Simulation summary

1. ferroelectric orthorhombic hafnia, substitutional Ta impurity at the Hf site complexed with a substitutional Al impurity at the Hf site, charge -1, spin 1/2, about C1 symmetry, nucleus: Ta with 7 O at 1.97 to 2.33 Å, part of the defect and with the most spin: DD-PBE0 on HSE06 geometries (remark: the electron may be partly the host's own) net spin on the atom (in its Voronoi cell) 0.705 electrons
2. 4H-SiC in P63mc, Al on Si's site next to Al on Si's site, 4H polytype, charge 0, spin 1, on the quasi-cubic site of Si and the quasi-cubic site of Si, about Cs symmetry, nucleus: Si with 4 C at 1.86 to 1.90 Å, 3.75 Å from the atom with the most spin: DFT-HSE06 (remark: the ground state is unsure; probably depends on the cell's size) net spin on the atom (in its Voronoi cell) 0.004 electrons, net s spin on the atom (in its PAW sphere) -0.002 electrons, net p spin on the atom (in its PAW sphere) 0.001 electrons, net d spin on the atom (in its PAW sphere) 0.008 electrons